Calculated properties

| Compound | System | Method | Remark | Activation barrier from the adsorbed state [eV] |
|---|---|---|---|---|
| TiN(111), with a full layer of O in the places of the next N, and H on one O in three, carrying the product of O-H* + Ru(dmbd)(CO)3 → O-Ru(CO)3(dmbd·H)* | reaction Ru(CO)3(dmbd·H)* + H2 → Ru(CO)2(dmbd·H)(H2)* + CO, simulation cell cross-section 0.93 nm² | r2SCAN+rVV10 | not checked against measurements; includes a rearrangement of the surface | 0.74 |